{"compound": "methylated amorphous SiO2 (a model of SiOCH), with 2.8 Si-CH3 and 1.4 OH per nm²", "system": "reaction C2H3O2* + HCl → AcOH + Cl* at a full inhibitor layer of acetic acid (bound by AcOH + OH* → C2H3O2* + H2O; 0.7 per nm²), 1.45 nm² cell", "method": "r2SCAN+rVV10", "remark": "one patch of a glass that a learned potential made; the slab may have a lower form", "bond distance of the new Cl-Si bond in the final state [Å]": 2.03}